Computed values

* Cd2HfZrO6 (R3): MACE-MPA-0 (machine-learned potential) B_0 129 GPa
* orthorhombic Ti2CoNiSi2 (Pmn2_1): PET-OMat-S (machine-learned potential) B_0 169 GPa
* SnSi5C4Ge2 (P3m1): PET-OMAD-S (machine-learned potential) B_0 130 GPa
* Cd6Te3S2Se (Cm): Stillinger-Weber (force field) B_0 49 GPa